Simulation summary

r2SCAN with HSE06 band edges gives O vacancy in SrHfO3 (Pnma) (site 4c at 0.48 0.25 0.57, in the growth that favours it most) (remark: further charges may be stable) a formation energy with the Fermi level at midgap of -1.07 eV. r2SCAN+rVV10 gives the (001) GdBa<sub>2</sub>Cl<sub>7</sub> surface (P2<sub>1</sub>/c, no. 14) (Cl-terminated, with Ba, Cl and Cl beneath) a specific surface energy of 0.44 J/m^2. r2SCAN with HSE06 band edges predicts that a Pr dopant on a Sn site (Pr<sub>Sn</sub>) in chalcopyrite SnBeP<sub>2</sub> (remark: further charges may be stable) has a number of unpaired spins in the 0 charge state (4f electrons not counted) of 1 and a number of unpaired spins in the -1 charge state (4f electrons not counted) of 0.00. DFT-r2SCAN predicts that the vacancy-vacancy pair (V<sub>Si</sub>–V<sub>Si</sub>) in silicon (Si) (remark: at or just beyond a band edge in HSE06) has a (2+/1+) defect level above the top of the valence band of -0.24 eV. r2SCAN+rVV10 with HSE06 band edges predicts that a Si dopant on a Sb site (Si<sub>Sb</sub>) in SrSb<sub>2</sub>F<sub>12</sub> (P-1, no. 2) (remark: further charges may be stable) has a zero-phonon line (ZPL) for electron capture at q = 0 of 3.13 eV, a structural relaxation energy after a defect of charge 0 captures an electron of 2.30 eV, an average phonon energy ⟨ħω⟩ for electron trapping at a defect of charge 0 of 66 meV, a HR factor S, lower limit (e⁻ capture, charge state 0) of 34.6 and a classical electron capture barrier for charge state 0 of 0.08 eV. r2SCAN+U predicts that the (111) double perovskite barium nickel tungstate surface (terminated by a half layer of Ni, with BaO<sub>3</sub> beneath) has an outward relaxation of surface Ni atoms relative to the slab center of -0.56 angstrom. DFT-HSE06 predicts that the Mg interstitial (Mg<sub>i</sub>) in ferroelectric orthorhombic hafnium oxide (remark: further charges may be stable) has a FWHM at 300 K of the luminescence from hole capture by a centre of charge +1 of 0.74 eV. DFT-HSE06 predicts that interstitial Li in vysotskite (PdS) (P42/m) has a (1+/0) defect level above the top of the valence band of 0.83 eV and a donor ionization energy (1+/0) of 0.02 eV. r2SCAN with HSE06 band edges predicts that Lu vacancy in LuNbO4 (P2/c) (remark: further charges may be stable) has a zero-phonon line (ZPL) for electron capture at q = 0 of 3.58 eV, a structural relaxation energy after a defect of charge 0 captures an electron of 1.26 eV, an average phonon energy ⟨ħω⟩ for electron trapping at a defect of charge 0 of 72 meV, a HR factor S, lower limit (e⁻ capture, charge state 0) of 17.5, a classical electron capture barrier for charge state 0 of 1.07 eV and an emission peak energy for radiative electron capture in charge state 0 of 2.32 eV. r2SCAN+rVV10 with HSE06 band edges gives a Se monovacancy (V<sub>Se</sub>) in tetradymite-type Sb<sub>2</sub>Te<sub>2</sub>Se (R-3m, no. 166) a (2+/0) defect level above the top of the valence band of 0.30 eV and a (2+/0) defect level below the bottom of the conduction band of 0.04 eV. r2SCAN with HSE06 band edges predicts that a Li monovacancy (V<sub>Li</sub>) in Ta<sub>2</sub>Li<sub>8</sub>O<sub>9</sub> (P-1, no. 2) (2i site at (0.45, 0.12, 0.26)) has an acceptor ionization energy (0/1-) of 1.63 eV and a (0/1-) defect level below the bottom of the conduction band of 3.94 eV. r2SCAN with HSE06 band edges predicts that a Nb dopant on a Hf site (Nb<sub>Hf</sub>) in HfCa<sub>2</sub>O<sub>4</sub> (Pbam, no. 55) has a number of singly occupied orbitals in the +1 charge state of 0.00, a number of singly occupied orbitals in the 0 charge state of 1 and a number of singly occupied orbitals in the -1 charge state of 2.